{"compound": "CaCu2O3", "space_group": "Pmmn", "method": "r²SCAN", "difference between the maximum and minimum plasma frequencies (r2SCAN) [eV]": 6.38}